orthorhombic BaLaCuTe3 (Cmcm) by r²SCAN+rVV10 => m_h* (∥ a) 0.51 m₀, hole mass along the b-axis 0.97 m₀, m*_h,∥c 1.1 m₀
rhombohedral Na4In3AsS8 (R-3m) by r2SCAN => ab-plane hole mass 0.92 m₀, m*_h,∥c 5.8 m₀